Simulation summary

Formula; Space group; System; Theory; Remark; Result; experiment
orthorhombic TbCuGa; Pnma, orthorhombic; -; DFT (PBE); -; "crystallographic density Dx 8.38 g cm⁻³; decomposition energy (negative if stable) -29 meV atom⁻¹; DOS(EF) 0.62 per eV per atom"; -
tetragonal K₂LiAlP₂; P4̄m2, tetragonal; -; HSEsol; -; magnetic moment per atom 0.0 Bohr magnetons per atom; -
tetragonal SrNd₂Se₄; I4̄2d, tetragonal; -; DFT (PBE); 4f moments left out; magnetic moment per atom 0.0 Bohr magnetons per atom; -
ScRuRhSb; F-43m; -; DFT (r2SCAN); -; atomic volume 16 A^3/atom; -
hexagonal HoPt₂Ge; P6₃/mmc, hexagonal; -; DFT (PBE); -; bulk modulus B 138 GPa; -
orthorhombic CdMnOF₂; Cmcm, orthorhombic; -; r2SCAN+U; -; "crystallographic density Dx 5.96 g cm⁻³; decomposition energy (negative if stable) 64 meV atom⁻¹"; -
triclinic AuSnF₈; P1, triclinic; no spin; DFT (r2SCAN); -; atomic volume 14 A^3/atom; -
U5Sb4; P63/mcm; -; r2SCAN+rVV10; -; "crystallographic density Dx 11.31 g cm⁻³; decomposition energy (negative if stable) 26 meV atom⁻¹; cohesive energy (E_coh) 5.13 eV atom⁻¹; DOS(EF) 0.88 per eV per atom"; density 12.14 g/cm³ (hexagonal)
orthorhombic TaCrP; Pnma, orthorhombic; -; DFT (r2SCAN); -; "crystallographic density Dx 10.86 g cm⁻³; decomposition energy (negative if stable) -5 meV atom⁻¹; cohesive energy (E_coh) 5.63 eV atom⁻¹; DOS(EF) 0.38 per eV per atom"; -
cubic Na₂PdTe; Fm3̄m, cubic; no spin; r2SCAN+rVV10; -; "crystallographic density Dx 5.35 g cm⁻³; cohesive energy (E_coh) 2.71 eV atom⁻¹; DOS(EF) 0.28 per eV per atom"; -
Mo5CoB4; P4/m; -; DFT (PBE); -; "crystallographic density Dx 8.84 g cm⁻³; decomposition energy (negative if stable) 55 meV atom⁻¹; cohesive energy (E_coh) 6.56 eV atom⁻¹; DOS(EF) 0.62 per eV per atom"; -
rhombohedral Re₆Co₆As; R3̄m, rhombohedral; -; DFT (r2SCAN); -; atomic volume 12 A^3/atom; -
monoclinic La₃Ti₄O₁₂; Pm, monoclinic; -; DFT (PBE); -; "crystallographic density Dx 5.54 g cm⁻³; decomposition energy (negative if stable) 24 meV atom⁻¹; cohesive energy (E_coh) 7.00 eV atom⁻¹; DOS(EF) 0.28 per eV per atom"; -
tetragonal CoRh; P4/mmm, tetragonal; -; DFT (r2SCAN); -; "largest site-resolved magnetic moment 2.25 μ_B; saturation magnetisation μ_0M_s 1.39 T; absolute DOS spin polarization at EF 54 %; E(lowest non-FM order) − E(FM) 43 meV per magnetic atom"; -
orthorhombic CsVTeO₆; Ima2, orthorhombic; -; DFT (r2SCAN); -; "modulus of rigidity 78 GPa; tensile modulus 191 GPa"; -
tetragonal LaScSbF; I4/mmm, tetragonal; -; r2SCAN+rVV10; the magnetic order is undecided; "largest site-resolved magnetic moment 0.45 μ_B; saturation magnetisation μ_0M_s 0.08 T; absolute DOS spin polarization at EF 49 %; E(lowest non-FM order) − E(FM) 0.2 meV per magnetic atom"; -
orthorhombic RbYHgTe₃; Cmcm, orthorhombic; -; hybrid DFT (HSE06); -; computed VBM–CBM gap 1.7 eV; -
hexagonal CsNb₃S₆; P6̄2m, hexagonal; -; r2SCAN+rVV10; -; E_form -1.4 eV atom⁻¹; -
monoclinic Rb₅Sc₃Mo₂S₁₀; C2/m, monoclinic; -; hybrid DFT (HSE06); -; computed Eg^dir 1.93 eV; -
trigonal Mn₄NBr₅; P31m, trigonal; -; r2SCAN+U+rVV10; -; "crystallographic density Dx 4.14 g cm⁻³; decomposition energy (negative if stable) 82 meV atom⁻¹"; -
triclinic NaCrSiO₄; P1, triclinic; -; DFT (PBE); -; "crystallographic density Dx 3.54 g cm⁻³; decomposition energy (negative if stable) 73 meV atom⁻¹; cohesive energy (E_coh) 5.42 eV atom⁻¹"; -
monoclinic LiCrCl₂F; C2/c, monoclinic; -; r2SCAN+U; -; "maximum altermagnetic spin splitting 0.15 eV; average altermagnetic spin splitting 0.022 eV; energy gain of the most stable altermagnetic configuration over the lowest non-altermagnetic one 0.0 meV per magnetic atom"; -
rhombohedral AlCrCl₆; R3, rhombohedral; -; r2SCAN+U; -; atomic volume 24 A^3/atom; -
VFe4AlSi2; P4/mmm; -; DFT (r2SCAN); -; E_form -0.4 eV atom⁻¹; -